At the r2SCAN with HSE06 band edges level, vanadium on the yttrium site in La3O6Y in No. 148 (3a site at (0, 0, 0)) shows a transition level above valence band (+2/+1) of 2.34 eV, a transition level below conduction band (+2/+1) of 3.04 eV, a transition level above valence band (+1/0) of 3.13 eV, a transition level below conduction band (+1/0) of 2.25 eV, a transition level above valence band (0/-1) of 4.14 eV and a transition level below conduction band (0/-1) of 1.25 eV.
At the r2SCAN+SOC level, BaSr2CoO5 in I4/mcm shows a magnetic anisotropy constant of 0.40 MJ/m³ and a magnetic anisotropy energy of 0.35 meV per magnetic atom.
At the HSE06+SOC level, holes in Li2Sn(OH)6 in P21/c (remark: The holes are so heavy that they may hop rather than move in bands, which the calculation assumes) shows a highest power factor over relaxation time (900 K) of 12 ×10¹⁰ W/(m K² s).
According to r2SCAN+SOC, Rb2FeSe3 in Cmcm has an orbital moments (spins along a, Fe) of 0.076 μB and an orbital moments (spins along c, Fe) of 0.075 μB.
At the r2SCAN with HSE06 band edges level, Ti_Al in Al2Ca3O12Si3 in No. 230 (optimal growth conditions for forming the defect) shows a formation energy with Fermi level at valence band top (charge 0) of 0.14 eV.
According to DFT-r2SCAN, the 197Au Mössbauer spectrum of Au2Cu4Pd3 in No. 12 has a quadrupole splitting (Au) of 0.95 mm/s, a field gradient Vzz (Au) of 8.93 ×10²¹ V/m² and a field gradient's asymmetry (Au) of 0.15.
At the DFT-r2SCAN level, K2Pb(OH)6 in R-3 (at 300 K) shows a four phonon percent of heat carrying phonons scattering of 10 and a tunnelling percent of conductivity of 13.
According to r2SCAN+U, Ca2CoO6Ru in No. 2 has a mean Bader basin volume (Ca) of 11.5 Å³, a mean Bader basin volume (Co) of 7.4 Å³, a mean Bader basin volume (Ru) of 9.6 Å³ and a mean Bader basin volume (O) of 12.1 Å³.
At the DFT-r2SCAN level, the 193Ir Mössbauer spectrum of AsIrOY in No. 129 shows a quadrupole splitting (Ir) of 1.00 mm/s, a field gradient Vzz (Ir) of 6.48 ×10²¹ V/m² and a field gradient's asymmetry (Ir) of 0.00.
According to G0W0 from HSE06, ceria (CeO2) in Fm-3m (on the r2SCAN structure) has a calculated band gap of 3.78 eV. Measurements on it find a band gap of 3.2 eV (cubic).
According to AM05, alpha-germanium(II) telluride in No. 160 has an elastic constant C33 of 48.4 GPa, an elastic constant C44 of 37.5 GPa and an elastic constant C66 of 42.5 GPa.
According to DFT-r2SCAN, Be2NpSi2 in No. 129 has an energy above hull of 16 meV/atom.
At the DFT-r2SCAN level, the 193Ir Mössbauer spectrum of La2IrIn in Cmcm shows a quadrupole splitting (Ir) of -7.67 mm/s, a field gradient Vzz (Ir) of -49.6 ×10²¹ V/m² and a field gradient's asymmetry (Ir) of 0.13.
According to r2SCAN+rVV10 shifted to the HSE06 gap, CeCl8KNa2 in No. 10 has a direct absorption at 589 nm of 25 per μm.
At the r2SCAN+SOC level, CuFeSc4 in No. 123 shows a magnetic anisotropy constant of -0.033 MJ/m³ and a magnetic anisotropy energy of -0.024 meV per magnetic atom.
According to r2SCAN+rVV10, FeMo2O10 in No. 2 has a largest spin moment within a sphere of 3.70 μB.